Computed values

* sodium niobium sulfide (NaNbS$_{2}$) [P6$_{3}$/mmc]: r2SCAN+rVV10 formation energy -1.45 eV per atom